DFT results

Task: estimate the GGA-PBEsol result for a neutral tin antisite on the germanium site (Sn_{Ge}) (next to 2 Si and 2 Sn) in SnSi₃Ge₄ (Pmm2, #25) (32 atoms per supercell).
Answer: mean outward shift of the defect site's first shell of neighbours 0.128 Å and largest shift of a host atom 0.134 Å